Calculated properties

At the GGA-PBEsol level, ordered HgSe$_{0.25}$Te$_{0.75}$ (#156) shows an incompressibility of 43 GPa.
At the GGA-PBEsol level, zinc-blende HfC (F-43m) shows an incompressibility of 167 GPa. Experimentally, HfC (Fm-3m) has a bulk modulus of 241 GPa (298 K).
According to PET-OMAD-S (machine-learned potential), LuIn$_3$ (#221) has an incompressibility of 62 GPa.
According to MACE-MPA-0 (machine-learned potential), InGaAl2O6 (R3, no. 146) has an incompressibility of 195 GPa.
At the PET-OMAD-S (machine-learned potential) level, ZrC (Fm-3m) (on the lattice of TaC) shows an incompressibility of 416 GPa. In the lab, unstrained ZrC (NaCl type (B1), Fm-3m) shows a bulk modulus of 214.2 GPa (298 K, porous sample, density 6.118 g/cm3).
According to MACE-MPA-0 (machine-learned potential), Sn2Si3C5 (Cm) has an incompressibility of 178 GPa.
According to MACE-MPA-0 (machine-learned potential), Cd$_3$BiO$_8$ (#166) has an incompressibility of 25 GPa.
According to MS2, titanium mononitride has an incompressibility of 308 GPa. In experiments on it, the bulk modulus is 318 GPa (rock-salt).
At the LDA level, ordered Si$_{0.5}$Ge$_{0.5}$ (#194) shows an incompressibility of 84 GPa.
At the MACE-MPA-0 (machine-learned potential) level, Mo$_6$Cr$_7$ (#166) shows an incompressibility of 193 GPa.
According to LDA, Al$_3$P$_2$As (#156) has an incompressibility of 85 GPa.
According to GGA-PBEsol, AgCuAl$_2$S$_4$ (#82) has an incompressibility of 83 GPa.
At the PET-OMat-S (machine-learned potential) level, InAl3AsBi3 (Cm) shows an incompressibility of 42 GPa.
At the MEAM (force field) level, aluminium nitride (#194) (starting prototype: NiAs) shows an incompressibility of 240 GPa. Experiment gives AlN (wurtzite, P63mc) a bulk modulus of 202 GPa.
According to PET-MAD-S 1.6 (machine-learned potential), Sn5Ge2Si3 (R3m) has an incompressibility of 53 GPa.
At the MACE-MPA-0 (machine-learned potential) level, Ba$_2$ZrSnO$_6$ (#123) shows an incompressibility of 141 GPa.